{"formula": "S substituting for Sc at the coincidence interface of Al3Sc(111) with N-terminated wurtzite AlN(000-1)", "case": "one solute atom per 1.16 nm², matched at 4:13 surface cells, rotated by 13.9°, AlN strained by 3.2% and 3.2%", "xc": "RPBE", "remark": "not checked against measurements; an idealized interface, with no sites tried inside the AlN; the solute relaxes over 1 Å off that site", "ΔE_seg for the lowest-energy segregation site, bulk Al3Sc substitutional reference (negative = attractive) [eV]": -2.19}
{"formula": "Mg replacing Al at the Σ11(113)[1-10] symmetric tilt GB of L1_2-Al3Sc", "case": "one solute atom per 1.11 nm²", "xc": "r2SCAN", "remark": "not checked against measurements", "ΔE_seg for the lowest-energy segregation site, bulk Al3Sc substitutional reference (negative = attractive) [eV]": -0.16}
{"formula": "Ti-for-Al substitution at the Al3Sc(111)‖bilayer-graphene coincidence interface", "case": "one solute atom per 0.87 nm², matched at 3:16 surface cells, rotated by 30°, graphene strained by 1.8% and 1.8%", "xc": "rev-vdW-DF2", "remark": "not checked against measurements; an idealized interface, with no sites tried inside the graphene", "ΔE_seg for the lowest-energy segregation site, bulk Al3Sc substitutional reference (negative = attractive) [eV]": 0.07}
{"formula": "Co substituting for Al at the coincidence interface of Al3Sc(111) with N-terminated TiN(111)", "case": "one solute atom per 0.87 nm², matched at 1:4 surface cells, rotated by 0°, TiN strained by -3.4% and -3.4%", "xc": "RPBE", "remark": "not checked against measurements; an idealized interface, with no sites tried inside the TiN", "ΔE_seg for the lowest-energy segregation site, bulk Al3Sc substitutional reference (negative = attractive) [eV]": 0.00}